First-principles data

intermetallic IrCo<sub>4</sub>Ag<sub>3</sub> (P3m1) was studied in hybrid DFT (HSE06), where its calculated band gap equals 0.00 eV.

Within HISS+SOC, NiAuSnSb (nickel gold tin antimonide) (P3m1) is found to have a calculated band gap of 0.00 eV.

TaV<sub>2</sub>N<sub>3</sub> (tantalum vanadium nitride) (R32) was studied in hybrid DFT (HSE06), where its calculated band gap equals 0.00 eV.

Within DFT-LDA, the intermetallic Zr<sub>2</sub>ZnAl (100) surface (I4/mmm) (film 8.6 angstroms in thickness) is found to have a calculated band gap of 0.00 eV.